{"formula": "beryllium mercury zinc sulfide Be3Hg2ZnS6", "sg": "P3m1, trigonal", "case": "-1.2% (0001) biaxial strain", "xc": "r2SCAN+D4+SOC", "calculated minimum direct band gap [eV]": 0.489}
{"formula": "ordered Sn0.1Si0.9", "sg": "I-4, tetragonal", "xc": "PET-OMAD-S (machine-learned potential)", "bulk modulus B [GPa]": 81}